Task: estimate the DFT (r2SCAN) result for monoclinic SnGe$_{5}$Se$_{3}$TeS$_{2}$ (Cm) (remark: doubtful: the gap is so narrow that the bands may be crossed or inverted).
Answer: calculated direct gap E$_{g}$,dir 0.140 eV